Simulation summary

Within DFT-r2SCAN, a Ga atom (bonded to 4 O; 3.68 Å from the defect) at an O vacancy holding two H (charge 0; as two H on metals; the missing O was bonded to 3 In and 1 Ga; nearest metals In at 2.1 Å, Ga at 2.2 Å, In at 2.3 Å, In at 2.4 Å and In at 3.3 Å) in amorphous In-Ga mixed oxide with a molar In-to-Ga ratio of 3:1 (remark: not checked against measurements; a learned potential made the glass; with the core hole its sign may differ) is found to have a Ga 1s BE shift (initial state only) vs. mean Ga BE of the defect-free film of 0.10 eV and a ΔE_B(Ga 1s, initial state) with respect to the same site in the defect-free cell of 0.16 eV.
Within DFT-r2SCAN, a Ga atom (bonded to 4 O; 1.73 Å from the defect) at an O vacancy (charge +2; the missing O was bonded to 2 Ga and 1 Zn; nearest metals Ga at 1.7 Å, Ga at 2.0 Å, Zn at 2.3 Å, Ga at 2.6 Å and Ga at 2.7 Å) in amorphous Ga-Zn mixed oxide with a molar Ga-to-Zn ratio of 1:1 (remark: not checked against measurements; a learned potential made the glass; without the cell's charged background, about 0.2 eV higher per unit of positive charge; with the core hole its sign may differ) is found to have a Ga 1s BE shift (initial state only) vs. mean Ga BE of the defect-free film of 0.58 eV and a ΔE_B(Ga 1s, initial state) with respect to the same site in the defect-free cell of 0.59 eV.
A Ga atom (bonded to 4 O; 3.27 Å from the defect) at an O vacancy holding one H (charge -1; as H on metal; the missing O was bonded to 3 Ga; nearest metals Ga at 1.6 Å, Ga at 1.9 Å, Ga at 2.1 Å, Ga at 3.2 Å and Ga at 3.4 Å) in amorphous Ga2O3 was studied in DFT-r2SCAN (remark: not checked against measurements; a learned potential made the glass; metals trap two of the electrons; without the cell's charged background, about 0.2 eV higher per unit of positive charge; with the core hole its sign may differ), where its Ga 1s BE shift (initial state only) vs. mean Ga BE of the defect-free film equals 0.38 eV and its ΔE_B(Ga 1s, initial state) with respect to the same site in the defect-free cell equals -0.05 eV.
Within DFT-r2SCAN, a Ga atom (bonded to 4 O; 3.70 Å from the defect) at interstitial H (charge -1; as H on metal; nearest metals Zn at 1.7 Å, In at 1.8 Å, In at 2.6 Å, In at 3.3 Å and Ga at 3.7 Å) in a-InGaZnO (In:Ga:Zn = 3:2:1) (remark: not checked against measurements; a learned potential made the glass; usually not the lowest form at this charge; without the cell's charged background, about 0.2 eV higher per unit of positive charge; with the core hole its sign may differ) is found to have a Ga 1s BE shift (initial state only) vs. mean Ga BE of the defect-free film of -0.07 eV and a ΔE_B(Ga 1s, initial state) with respect to the same site in the defect-free cell of 0.20 eV.
A Ga atom (bonded to 4 O; to 5 O without the defect; 3.30 Å from the defect) at interstitial H (charge -1; as a hydroxyl; nearest metals Ga at 2.3 Å, Zn at 2.5 Å, In at 2.6 Å, Ga at 3.1 Å and In at 3.1 Å) in a-InGaZnO (In:Ga:Zn = 2:3:1) was studied in DFT-r2SCAN (remark: not checked against measurements; a learned potential made the glass; metals trap two of the electrons, and in HSE06 such forms are almost never as stable as charge +1; includes a lasting rearrangement of the glass; without the cell's charged background, about 0.2 eV higher per unit of positive charge; with the core hole its sign may differ), where its Ga 1s BE shift (initial state only) vs. mean Ga BE of the defect-free film equals 0.17 eV and its ΔE_B(Ga 1s, initial state) with respect to the same site in the defect-free cell equals 0.06 eV.
Within DFT-r2SCAN, a Ga atom (with a share of the trapped electrons; neighbours O at 1.88, 1.88 and 1.93 Å; nearest metal Ga at 2.78 Å; 1.5 Å from the defect) at an O vacancy (charge 0; the missing O was bonded to 2 In and 2 Ga; nearest metals Ga at 1.5 Å, In at 1.8 Å, In at 2.2 Å, Ga at 2.5 Å and Ga at 3.7 Å) in amorphous In-Ga mixed oxide with a molar In-to-Ga ratio of 1:2 (remark: not checked against measurements; a learned potential made the glass; with the core hole its sign may differ) is found to have a Ga 1s BE shift (initial state only) vs. mean Ga BE of the defect-free film of 0.40 eV and a ΔE_B(Ga 1s, initial state) with respect to the same site in the defect-free cell of 0.14 eV.
Within DFT-r2SCAN, a Ga atom (bonded to 4 O; to 5 O without the defect; 2.55 Å from the defect) at an O vacancy (charge 0; the missing O was bonded to 1 In and 2 Ga; nearest metals Ga at 1.5 Å, In at 1.6 Å, Ga at 2.6 Å, Ga at 3.3 Å and In at 3.4 Å) in amorphous In-Ga mixed oxide with a molar In-to-Ga ratio of 1:1 (remark: not checked against measurements; a learned potential made the glass; with the core hole its sign may differ) is found to have a Ga 1s BE shift (initial state only) vs. mean Ga BE of the defect-free film of 0.35 eV and a ΔE_B(Ga 1s, initial state) with respect to the same site in the defect-free cell of 0.37 eV.
A Ga atom (with a share of the trapped electrons; neighbours O at 1.97, 1.97, 2.04 and 2.08 Å; nearest metal Ga at 2.44 Å; 2.24 Å from the defect) at interstitial H (charge -1; as a hydroxyl; nearest metals Ga at 2.2 Å, Zn at 2.5 Å, Ga at 2.5 Å, Ga at 2.7 Å and Ga at 3.1 Å) in amorphous Ga-Zn mixed oxide with a molar Ga-to-Zn ratio of 5:1 was studied in DFT-r2SCAN (remark: not checked against measurements; a learned potential made the glass; metals trap two of the electrons; includes a lasting rearrangement of the glass; without the cell's charged background, about 0.2 eV higher per unit of positive charge; with the core hole its sign may differ), where its Ga 1s BE shift (initial state only) vs. mean Ga BE of the defect-free film equals -0.12 eV and its ΔE_B(Ga 1s, initial state) with respect to the same site in the defect-free cell equals -0.23 eV.
A Ga atom (bonded to 5 O; 3.72 Å from the defect) at an O vacancy with one H 2.8 Å away (charge -1; as H on metal; the missing O was bonded to 2 In and 2 Ga; the metals nearest to the vacant site are In at 1.8 Å, Ga at 1.9 Å, In at 2.2 Å, Ga at 2.5 Å and Ga at 3.6 Å) in amorphous In-Ga mixed oxide with a molar In-to-Ga ratio of 2:1 was studied in DFT-r2SCAN (remark: not checked against measurements; a learned potential made the glass; metals trap two of the electrons, and in HSE06 such forms are almost never as stable as charge +1; includes a lasting rearrangement of the glass; without the cell's charged background, about 0.2 eV higher per unit of positive charge; with the core hole its sign may differ), where its Ga 1s BE shift (initial state only) vs. mean Ga BE of the defect-free film equals 0.45 eV and its ΔE_B(Ga 1s, initial state) with respect to the same site in the defect-free cell equals -0.03 eV.
A Ga atom (bonded to 5 O; 2.68 Å from the defect) at interstitial H (charge -1; as a hydroxyl; nearest metals Ga at 2.5 Å, Zn at 2.5 Å, Zn at 2.6 Å, Ga at 2.7 Å and In at 2.9 Å) in amorphous In-Ga-Zn oxide (In:Ga:Zn = 1:3:2) was studied in DFT-r2SCAN (remark: not checked against measurements; a learned potential made the glass; metals trap two of the electrons, and in HSE06 such forms are almost never as stable as charge +1; includes a lasting rearrangement of the glass; without the cell's charged background, about 0.2 eV higher per unit of positive charge; with the core hole its sign may differ), where its Ga 1s BE shift (initial state only) vs. mean Ga BE of the defect-free film equals -0.16 eV and its ΔE_B(Ga 1s, initial state) with respect to the same site in the defect-free cell equals 0.14 eV.
A Ga atom (bonded to 4 O; 3.78 Å from the defect) at interstitial H (charge -1; as H on metal; nearest metals Ga at 1.7 Å, Ga at 1.8 Å, Zn at 2.7 Å, Zn at 3.0 Å and Ga at 3.1 Å) in amorphous Ga-Zn mixed oxide with a molar Ga-to-Zn ratio of 2:1 was studied in DFT-r2SCAN (remark: not checked against measurements; a learned potential made the glass; usually not the lowest form at this charge; without the cell's charged background, about 0.2 eV higher per unit of positive charge; with the core hole its sign may differ), where its Ga 1s BE shift (initial state only) vs. mean Ga BE of the defect-free film equals 0.09 eV and its ΔE_B(Ga 1s, initial state) with respect to the same site in the defect-free cell equals -0.12 eV.
Within DFT-r2SCAN, a Ga atom (bonded to 5 O; 3.56 Å from the defect) at an O vacancy holding one H (charge -1; as H on metal; the missing O was bonded to 2 In and 1 Zn; nearest metals In at 1.8 Å, In at 1.9 Å, Zn at 2.2 Å, Ga at 2.8 Å and Ga at 3.0 Å) in InGaZnO4 in the amorphous phase (remark: not checked against measurements; a learned potential made the glass; the structure isn't a minimum in HSE06; it may ionize in a larger cell; metals trap two of the electrons, and in HSE06 such forms are almost never as stable as charge +1; without the cell's charged background, about 0.2 eV higher per unit of positive charge; with the core hole its sign may differ) is found to have a Ga 1s BE shift (initial state only) vs. mean Ga BE of the defect-free film of -0.28 eV and a ΔE_B(Ga 1s, initial state) with respect to the same site in the defect-free cell of -0.03 eV.
A Ga atom (bonded to 4 O; to 5 O without the defect; 2.06 Å from the defect) at an O vacancy (charge +2; the missing O was bonded to 3 Ga; nearest metals Ga at 2.1 Å, Ga at 2.4 Å, Ga at 3.0 Å, Ga at 3.1 Å and Ga at 3.6 Å) in amorphous In-Ga mixed oxide with a molar In-to-Ga ratio of 1:5 was studied in DFT-r2SCAN (remark: not checked against measurements; a learned potential made the glass; includes a lasting rearrangement of the glass; without the cell's charged background, about 0.2 eV higher per unit of positive charge; with the core hole its sign may differ), where its Ga 1s BE shift (initial state only) vs. mean Ga BE of the defect-free film equals 0.31 eV and its ΔE_B(Ga 1s, initial state) with respect to the same site in the defect-free cell equals 0.21 eV.
Within DFT-r2SCAN, a Ga atom (bonded to 4 O; 3.94 Å from the defect) at an O vacancy (charge 0; the missing O was bonded to 4 In; nearest metals In at 1.6 Å, In at 1.9 Å, In at 2.0 Å, In at 2.7 Å and In at 3.6 Å) in amorphous In-Ga-Zn oxide (In:Ga:Zn = 4:1:1) (remark: not checked against measurements; a learned potential made the glass; with the core hole its sign may differ) is found to have a Ga 1s BE shift (initial state only) vs. mean Ga BE of the defect-free film of 0.17 eV and a ΔE_B(Ga 1s, initial state) with respect to the same site in the defect-free cell of 0.10 eV.
A Ga atom (bonded to 4 O; 3.62 Å from the defect) at an O vacancy holding two H (charge 0; as two H on metals; the missing O was bonded to 4 Zn; nearest metals Zn at 1.6 Å, Zn at 1.8 Å, Zn at 2.3 Å, Zn at 2.6 Å and Zn at 3.4 Å) in amorphous Ga-Zn mixed oxide with a molar Ga-to-Zn ratio of 1:2 was studied in DFT-r2SCAN (remark: not checked against measurements; a learned potential made the glass; with the core hole its sign may differ), where its Ga 1s BE shift (initial state only) vs. mean Ga BE of the defect-free film equals 0.08 eV and its ΔE_B(Ga 1s, initial state) with respect to the same site in the defect-free cell equals 0.00 eV.
A Ga atom (bonded to 4 O; 3.87 Å from the defect) at an O vacancy holding one H (charge +1; as H on metal; the missing O was bonded to 1 In, 1 Ga and 1 Zn; nearest metals Ga at 1.8 Å, Zn at 2.3 Å, In at 2.6 Å, Ga at 3.2 Å and Zn at 3.3 Å) in a-InGaZnO (In:Ga:Zn = 1:2:1) was studied in DFT-r2SCAN (remark: not checked against measurements; a learned potential made the glass; without the cell's charged background, about 0.2 eV higher per unit of positive charge; with the core hole its sign may differ), where its Ga 1s BE shift (initial state only) vs. mean Ga BE of the defect-free film equals -0.14 eV and its ΔE_B(Ga 1s, initial state) with respect to the same site in the defect-free cell equals 0.03 eV.
Within DFT-r2SCAN, a Ga atom (bonded to 4 O; 3.39 Å from the defect) at an O vacancy holding one H (charge -1; as H on metal; the missing O was bonded to 1 In and 2 Ga; nearest metals Ga at 1.8 Å, Ga at 2.0 Å, In at 2.5 Å, Zn at 3.3 Å and Ga at 3.4 Å) in a-InGaZnO (In:Ga:Zn = 1:4:1) (remark: not checked against measurements; a learned potential made the glass; it may ionize in a larger cell; metals trap two of the electrons, and in HSE06 such forms are almost never as stable as charge +1; without the cell's charged background, about 0.2 eV higher per unit of positive charge; with the core hole its sign may differ) is found to have a Ga 1s BE shift (initial state only) vs. mean Ga BE of the defect-free film of -0.20 eV and a ΔE_B(Ga 1s, initial state) with respect to the same site in the defect-free cell of -0.05 eV.